First-principles data

At the DD-RSH-CAM level, the point defect Al_Si in Ho2Si4CN6 [P21/c] (4e site (0.18, 0.23, 0.66)) (remark: further charges may be stable; 4f levels left out) shows a donor level (0/1+) above Ev of 0.23 eV, a donor level (0/1+) below Ec of 4.78 eV, an acceptor level (1−/0) above Ev of 0.74 eV and an acceptor level (1−/0) below Ec of 4.27 eV.